* alpha-Al2O3 (space group R-3c), Si on Al's site next to interstitial H, charge -1, spin 1/2, about C3 symmetry: r²SCAN on HSE06 geometries total aluminum spin population 0.02 electrons, total hydrogen spin population 0.01 electrons, total oxygen spin population 0.41 electrons, total silicon spin population 0.56 electrons